BrIRb2 (P4/mmm, tetragonal)
functional: HSEsol
remark: doubtful: it includes the strain energy of another functional's geometry
enthalpy of mixing ΔH_mix from the Fm-3m end members RbI and RbBr: 17.09 meV per atom